Computed values

DFT-r2SCAN predicts that the (001) surface of CrSi [P4/nmm] (10.3 Å film) has a density of states within about 0.2 eV of the Fermi level of 0.537 states/eV per atom, a spin polarisation near the Fermi level of 17.99 % and a largest spin moment on one atom of 2.927 μB.